{"compound": "rhombohedral intermetallic FePd3", "space_group": "R-3m", "method": "vdW-DF-cx", "density of states within about 0.4 eV of the Fermi level [states/eV per atom]": 1.042, "spin polarisation near the Fermi level [%]": -53.93, "largest spin moment on one atom [μB]": 3.244, "observed": "FePd3 (Cu3Au type, Pm-3m): ordered moment 2.73 μB (for Fe, 300 K, neutron diffraction and magnetization)"}
{"compound": "tetragonal zirconium nickel phosphide ZrNi2P2", "space_group": "I4/mmm", "method": "BEEF-vdW", "lowest optical phonon at the zone centre (negative if imaginary) [cm⁻¹]": 146.6}
{"compound": "hexagonal intermetallic LaIrZn", "space_group": "P-6m2", "method": "SOGGA", "elastic constant C44 [GPa]": 30.11}
{"compound": "monoclinic rubidium sodium thallium iodide Rb2NaTlI4", "space_group": "P2/m", "method": "DFT (LDA)", "mean electron effective mass [m_e]": 0.45}
{"compound": "monoclinic magnesium beryllium sulfide MgBe2S3", "space_group": "Cc", "method": "DFT-r2SCAN", "shear modulus (Hill average) [GPa]": 43.07, "Young's modulus (Hill average) [GPa]": 110.1, "Poisson's ratio (Hill average)": 0.278, "longitudinal speed of sound in a polycrystal [km/s]": 7.850, "transverse speed of sound in a polycrystal [km/s]": 4.354}
{"compound": "YLaSi2", "space_group": "Amm2", "system": "on the lattice of CaLaSi2", "method": "DFT-PBEsol", "calculated band gap [eV]": 0.0}
{"compound": "tetragonal lanthanum lutetium cobalt silicide LaLu3Co4Si4", "space_group": "I4mm", "method": "PET-OMat-S (machine-learned potential)", "volume [Å³/atom]": 17}
{"compound": "tetragonal copper vanadium sulfide Cu2VS4", "space_group": "P-42m", "system": "+0.8% biaxial strain parallel to (001)", "method": "optB88-vdW", "density of states within about 0.2 eV of the Fermi level [states/eV per atom]": 0.802, "energy relative to the unstrained cell [meV/atom]": 0.867, "mean in-plane stress, positive in tension [GPa]": 0.737}
{"compound": "monoclinic sodium lithium zirconium selenide NaLiZrSe3", "space_group": "C2/m", "method": "DFT (LDA)", "mean electron effective mass [m_e]": 0.59}
{"compound": "orthorhombic CaCu2GeS4", "space_group": "I222", "method": "DFT-HSE06", "lowest optical phonon at the zone centre (negative if imaginary) [cm⁻¹]": 67.88}
{"compound": "cubic tungsten", "space_group": "Pm-3n", "system": "uniaxial strain ∥ [110]: +0.5%", "method": "r²SCAN+SOC", "density of states within about 0.2 eV of the Fermi level [states/eV per atom]": 0.333, "energy relative to the unstrained cell [meV/atom]": 0.414, "uniaxial stress, positive in tension [GPa]": 1.621}
{"compound": "Sn2Zn3Te5", "space_group": "I-4m2", "method": "BLYP", "remark": "doubtful: it includes the strain energy of another functional's geometry", "formation energy [eV/atom]": -0.3}